Calculated properties

a Si vacancy near the interface of SiO2 on 4H-SiC(11-20), 5.3 Å into the 4H-SiC from interface 1, at a site bonded to 4 C by hybrid DFT (HSE06) (remark: one site in one model; the defect moves or rebonds away from this site; this method missed its lab check) -> (+2/+1) charge transition level above the VBM of 4H-SiC 1.28 eV, +2/+1 defect level measured down from the conduction-band bottom of 4H-SiC 1.86 eV, E(+2/+1) − EV, with EV of amorphous SiO2 3.66 eV, E_CBM(a-SiO2) − ε(+2/+1) 3.81 eV, (+1/-1) charge transition level above the VBM of 4H-SiC 2.01 eV, +1/-1 defect level measured down from the conduction-band bottom of 4H-SiC 1.13 eV